DFT results

* Y₂CoPt (#123): PBEsol formation energy per atom -0.6 eV per atom
* Pb₂SnS₃ (#59): HSE06 formation energy per atom -0.5 eV per atom
* Ge₆SSe₂Te₃ (#12): SCAN (remark: doubtful: it includes the strain energy of another functional's geometry) formation energy per atom -0.1 eV per atom
* Re₃Se₂Te₄ (#187): LDA (remark: doubtful: it includes the strain energy of another functional's geometry) formation energy per atom 0.1 eV per atom